Simulation summary

Formula  System  Theory  Remark  Result
bare, unpassivated (110) RuAl  N atom (bonded to 2 C and Ti; N-C 1.45 Å, N-Ti 1.99 Å) of intact adsorbed Ti(NMe2)4, surface coverage 1.00 nm⁻²  r²SCAN on r²SCAN+rVV10 geometries  -  Bader charge of N (ground state) -1.22 e
the aqueous conversion of [BiF(H2O)7]²⁺ (dodecahedral, singlet) to [BiF(H2O)5]²⁺ (pentagonal pyramidal, singlet)  balanced by liquid water  ωB97M-V/SMD//B3LYP-D4 with 12 explicit outer waters and a learned potential's vibrations  not checked against measurements; unsure by about 10 kJ/mol  standard Gibbs energy change at 25 °C 5.0 kJ/mol
aluminum adatom on the (111) surface of rhodium  -  r²SCAN+rVV10//rev-vdW-DF2  the same calculation in rev-vdW-DF2 missed its lab check; the slab's lower magnetic state isn't used  formation energy (against Al(s)) -1.08 eV
reaction W((CH3)3CN)2* → W(CH3C(CH2)(CH3)N)((CH3)3CN)* + H* on Si-terminated tetragonal WSi2(112)  -  optB88-vdW//rev-vdW-DF2  this method puts whole depositions too far uphill  reaction energy (each species adsorbed separately) -0.66 eV